Calculated properties

Fe2ZrGa [Pmma] by r2SCAN → Fe-3d N(E_F) per eV per Fe atom 0.53, Zr-4d N(E_F) per eV per Zr atom 0.70, Ga-4s N(E_F) per eV per Ga atom 0.036, Ga-4p N(E_F) per eV per Ga atom 0.26